Calculated properties

With r2SCAN, we obtain for V3WFe2 (Cmmm) a single-crystal elastic constant C44 of 87.0 GPa, a single-crystal elastic constant C55 of 85.6 GPa and a single-crystal elastic constant C66 of 109 GPa.

With r2SCAN, we obtain for CrON (C2/m) a smallest nitrogen–nitrogen separation d_min of 1.33 Å and a d_NN(Cr–O) of 1.95 Å.

With r2SCAN, we obtain for BaGeB2Se6 (P1) a Ba 5p orbital occupancy per atom of 6.0, a centre of gravity of the occupied Ba 5p states with respect to the top of the valence band of -12.77 eV, a Ge 4s orbital occupancy per atom of 1.3, a centre of gravity of the occupied Ge 4s states with respect to the top of the valence band of -9.46 eV, a Ge 4p orbital occupancy per atom of 2.3 and a B 2p orbital occupancy per atom of 2.3.

Calculations on BaPd2BiAs (P21/m) with r2SCAN yield a Bi 6p orbital occupancy per atom of 3.7, a mean energy of the filled bismuth 6p states measured from the Fermi level of -2.81 eV, an As 4s orbital occupancy per atom of 1.8, a mean energy of the filled arsenic 4s states measured from the Fermi level of -10.87 eV, an As 4p orbital occupancy per atom of 3.8 and a mean energy of the filled arsenic 4p states measured from the Fermi level of -3.09 eV.